First-principles data

compound & symmetry & case & method & remark & γ$_{surf}$ [J/m^2] \\
\hline
(012)-oriented Cu$_{4}$S$_{3}$ surface & P2$_{1}$2$_{1}$2 & - & r2SCAN & - & 0.52 \\
(100)-oriented CaBe$_{13}$ surface & Fm$\bar{3}$c & same facet, different termination & r2SCAN & - & 2.04 \\
Mg2RhBeB5 & Pbam & (111) surface & r2SCAN & - & 1.89 \\
(10$\bar{1}$0)-oriented Ba$_{2}$GaTaO$_{6}$ surface & P6$_{3}$mc & - & r2SCAN & - & 1.10 \\
(011)-oriented LaSn$_{2}$Se$_{2}$I$_{3}$ surface & Cmcm & - & r2SCAN & - & 0.10 \\
(001)-oriented BiW$_{2}$Se$_{3}$SBr$_{2}$Cl surface & C2 & - & r2SCAN & - & 0.02 \\
(10$\bar{5}$)-oriented Hg$_{3}$Zn$_{7}$Si$_{10}$As$_{20}$ surface & C2 & - & r2SCAN & - & 0.68 \\
LiBaF3 & Pm-3m & (110) surface, another cut & r2SCAN & may be polar & 2.85 \\
(100)-oriented Bi$_{2}$TeS$_{2}$ surface & Pnma & - & r2SCAN+rVV10 & - & 0.20 \\
(100)-oriented La$_{3}$MgO surface & Pm$\bar{3}$m & - & r2SCAN+rVV10 & - & 0.99 \\
(111)-oriented K$_{2}$YBiTe$_{4}$ surface & P2/m & - & r2SCAN+rVV10 & - & 0.34 \\
Ga19Sn5SbO40 & Cm & (001) surface & r2SCAN & - & 1.25 \\
GaSbTe & Pnma & (201) surface & r2SCAN & may be polar & 0.40 \\
(10$\bar{1}$)-oriented Rb$_{4}$Ag$_{2}$H$_{3}$I$_{4}$F$_{5}$ surface & P1 & - & r2SCAN+rVV10 & - & 0.28 \\
Mg13TeS12 & C2/m & (001) surface & r2SCAN & may be polar & 1.09 \\
WSi2 & C2/c & (010) surface & r2SCAN & - & 2.11 \\
(101)-oriented HfSnO$_{4}$ surface & P2$_{1}$2$_{1}$2 & - & r2SCAN & - & 1.60 \\
(013)-oriented KLiSiAs$_{2}$ surface & Fddd & - & r2SCAN & - & 0.34 \\
(102)-oriented NiRhPt$_{2}$ surface & P4/mmm & - & r2SCAN & - & 1.82 \\
(010)-oriented ZnSiP$_{2}$ surface & Pna2$_{1}$ & - & r2SCAN & - & 0.93 \\
(100)-oriented Hf$_{2}$OsSi$_{2}$ surface & P4/mbm & - & r2SCAN & - & 2.46 \\
(310)-oriented Lu$_{5}$Ag$_{2}$Sb surface & I4/mcm & - & r2SCAN+rVV10 & - & 1.37 \\
(21$\bar{3}$1)-oriented WPd$_{3}$ surface & P6$_{3}$/mmc & - & r2SCAN & - & 1.96 \\
(321)-oriented Lu$_{3}$Bi$_{5}$O$_{12}$ surface & I$\bar{4}$3m & - & r2SCAN & may be polar & 0.86 \\